First-principles data

Calculations on a (1 1 1)-oriented surface of HfZnAl₂ intermetallic (P4/mmm) (slab: large) with the study of adsorption in BEEF-vdW (on RPBE's structures) yield a standard deviation of the hydrogen adsorption energy over the BEEF-vdW ensemble of 0.06 eV. Calculations on a (1 0 0)-oriented surface of Fe₄Pt intermetallic (I4/m) with the study of adsorption in BEEF-vdW (on RPBE's structures) yield a standard deviation of the hydrogen adsorption energy over the BEEF-vdW ensemble of 0.07 eV, a standard deviation of the nitrogen adsorption energy over the BEEF-vdW ensemble of 0.28 eV and a Bayesian error estimate (BEEF-vdW) for the difference in hydrogen and nitrogen adsorption energies of 0.22 eV. Calculations on a (1 0 4)-oriented surface of Fe₃CoAl₄ intermetallic (P4/mmm) with the study of adsorption in BEEF-vdW (on RPBE's structures) yield a standard deviation of the hydrogen adsorption energy over the BEEF-vdW ensemble of 0.06 eV, a standard deviation of the nitrogen adsorption energy over the BEEF-vdW ensemble of 0.25 eV and a Bayesian error estimate (BEEF-vdW) for the difference in hydrogen and nitrogen adsorption energies of 0.22 eV. Calculations on a (1 1 0)-oriented surface of nickel palladium silicide NiPdSi₂ (Pmc2₁) (slab: large) with the study of adsorption in BEEF-vdW (on RPBE's structures) yield a standard deviation of the hydrogen adsorption energy over the BEEF-vdW ensemble of 0.05 eV, a standard deviation of the sulfur adsorption energy over the BEEF-vdW ensemble of 0.14 eV and a Bayesian error estimate (BEEF-vdW) for the difference in hydrogen and sulfur adsorption energies of 0.15 eV. Calculations on a (0 0 1)-oriented surface of Li₄Pd₃ intermetallic (I4/mmm) with the study of adsorption in BEEF-vdW (on RPBE's structures) yield a standard deviation of the hydrogen adsorption energy over the BEEF-vdW ensemble of 0.16 eV, a standard deviation of the sulfur adsorption energy over the BEEF-vdW ensemble of 0.19 eV and a Bayesian error estimate (BEEF-vdW) for the difference in hydrogen and sulfur adsorption energies of 0.21 eV. With the study of adsorption in BEEF-vdW (on RPBE's structures), we obtain for the orthorhombic ditungsten carbide (1 1 1) surface a standard deviation of the hydrogen adsorption energy over the BEEF-vdW ensemble of 0.05 eV. With the study of adsorption in BEEF-vdW (on RPBE's structures), we obtain for a (1 1 0)-oriented surface of MgZnSn intermetallic (F4̄3m) a standard deviation of the hydrogen adsorption energy over the BEEF-vdW ensemble of 0.07 eV, a BEEF-vdW uncertainty in the adsorption energy of CO of 0.11 eV and a BEEF-vdW ensemble uncertainty in the adsorption energy difference between H and CO of 0.09 eV. Calculations on a (101̄0)-oriented surface of aluminum ruthenium oxide AlRu₂O₆ (P321) with the study of adsorption in BEEF-vdW (on RPBE's structures) yield a standard deviation of the hydrogen adsorption energy over the BEEF-vdW ensemble of 0.19 eV, a standard deviation of the sulfur adsorption energy over the BEEF-vdW ensemble of 0.24 eV and a Bayesian error estimate (BEEF-vdW) for the difference in hydrogen and sulfur adsorption energies of 0.13 eV. Calculations on a (3 1 1)-oriented surface of tantalum ruthenium boride TaRuB (Pmma) (slab: large) with the study of adsorption in BEEF-vdW (on RPBE's structures) yield a standard deviation of the hydrogen adsorption energy over the BEEF-vdW ensemble of 0.07 eV, a standard deviation of the nitrogen adsorption energy over the BEEF-vdW ensemble of 0.24 eV and a Bayesian error estimate (BEEF-vdW) for the difference in hydrogen and nitrogen adsorption energies of 0.26 eV. With the study of adsorption in BEEF-vdW (on RPBE's structures), we obtain for the (100) surface of Nb4CuSi (P4/mcc) a standard deviation of the hydrogen adsorption energy over the BEEF-vdW ensemble of 0.06 eV. With the study of adsorption in BEEF-vdW (on RPBE's structures), we obtain for a (0 0 1)-oriented surface of hafnium molybdenum nitride HfMoN (P4/nmm) (slab: large) a standard deviation of the hydrogen adsorption energy over the BEEF-vdW ensemble of 0.20 eV. Calculations on a (0001)-oriented surface of zirconium lead telluride Zr₅Pb₃Te (P6₃/mcm) with the study of adsorption in BEEF-vdW (on RPBE's structures) yield a standard deviation of the hydrogen adsorption energy over the BEEF-vdW ensemble of 0.07 eV. With the study of adsorption in BEEF-vdW (on RPBE's structures), we obtain for the face-centered cubic iridium (1 1 1) surface a standard deviation of the hydrogen adsorption energy over the BEEF-vdW ensemble of 0.07 eV, a standard deviation of the oxygen adsorption energy over the BEEF-vdW ensemble of 0.15 eV and a Bayesian error estimate (BEEF-vdW) for the difference in hydrogen and oxygen adsorption energies of 0.12 eV. With the study of adsorption in BEEF-vdW (on RPBE's structures), we obtain for a (1 0 0)-oriented surface of MoZn₇ intermetallic (Fm3̄m) (slab: large) a standard deviation of the hydrogen adsorption energy over the BEEF-vdW ensemble of 0.11 eV. Calculations on a (1 1 2)-oriented surface of Pd₆PtIn intermetallic (C2/m) with the study of adsorption in BEEF-vdW (on RPBE's structures) yield a standard deviation of the hydrogen adsorption energy over the BEEF-vdW ensemble of 0.08 eV, a standard deviation of the oxygen adsorption energy over the BEEF-vdW ensemble of 0.21 eV and a Bayesian error estimate (BEEF-vdW) for the difference in hydrogen and oxygen adsorption energies of 0.19 eV. With the study of adsorption in BEEF-vdW (on RPBE's structures), we obtain for a (1 0 0)-oriented surface of LiHfNi₄ intermetallic (F4̄3m) a standard deviation of the hydrogen adsorption energy over the BEEF-vdW ensemble of 0.07 eV, a standard deviation of the chlorine adsorption energy over the BEEF-vdW ensemble of 0.14 eV and a Bayesian error estimate (BEEF-vdW) for the difference in hydrogen and chlorine adsorption energies of 0.16 eV.